Computed values

Within r²SCAN, the (10-11) surface plane of rhombohedral Rh2Pd3 (space group R-3m) (9.4 Å thick film) is found to have a workfunction of 4.88 eV.
Within GGA-PBEsol, orthorhombic CaZnO2 (space group Pmmn) (remark: doubtful) is found to have an orientationally averaged effective hole mass (harmonic average) of 0.856 m₀.
tetragonal CaIr2In7 (space group I4/mmm) was studied in MACE-MPA-0 (machine-learned potential), where its bulk modulus equals 57 GPa.
Within BEEF-vdW, trigonal Mg2NiO3 (space group P-3m1) is found to have a largest local magnetic moment (spin contribution) of 1.552 μB.
A Bi atom occupying a Se lattice site (Bi_Se) (next to 3 Mo) in monoclinic NbMoS3Se (space group Cm) (1 in every 6 substituted) was studied in r2SCAN+D3(BJ), where its a equals 12.59 angstrom, its lattice parameter b equals 3.299 angstrom, its lattice parameter c equals 11.32 angstrom, its average bond length at the dopant site (3 nearest neighbors) equals 2.899 angstrom and its relative change in mean atomic volume equals 1.150 %.
Pb substituting for Ta (next to 4 N and 2 O) in TaNO (space group C2/m) (1 in 16) was studied in r²SCAN, where its theoretical energy gap between occupied and unoccupied states equals 0.709 eV.
Within vdW-DF2, Zr substituting for Y in YPtCuGa2 (space group P4/nmm) (1 in 6) is found to have a D(E) averaged from about 0.4 eV below to about 0.4 eV above EF of 0.539 states/eV per atom.
A neutral Ni vacancy (site 1 of 3) in CoNi3Ge4 (space group Pm) (32-atom cell) was studied in HSE, where its D(E) averaged from about 0.4 eV below to about 0.4 eV above EF equals 0.222 states/eV per atom.
Within GGA-PBEsol, a slab model of the (001) surface of Co2Pt (thickness ≈ 11 Å) is found to have a theoretical bandgap of 0.00 eV.
Within r2SCAN+D3(BJ)-ATM, a Se atom occupying a F lattice site (Se_F) (2-fold site) in a sheet of PtOF2 (1 in every 16 substituted) is found to have a net spin magnetisation per cell of 1 μB and a largest local magnetic moment (spin contribution) of 0.531 μB.
A neutral Se vacancy in Cd2SSe (space group P-4m2) (32-atom cell) was studied in HSE, where its average displacement of first-nearest-neighbor atoms away from the defect site equals -0.296 angstrom and its maximum host-atom displacement Δr_max equals 0.713 angstrom.
The (11-20) surface of Sc4Pd2NiZn (space group R-3m) (9.2 Å film) was studied in HSE, where its D(E) averaged from about 0.2 eV below to about 0.2 eV above EF equals 0.661 states/eV per atom.